First-principles data

| Formula | Space group | System | Theory | Theoretical band gap [eV] |
|---|---|---|---|---|
| CaPdSi2Ge | I4mm, no. 107 | in the unit cell of CaPdGa2Ge | r2SCAN | 0.0 |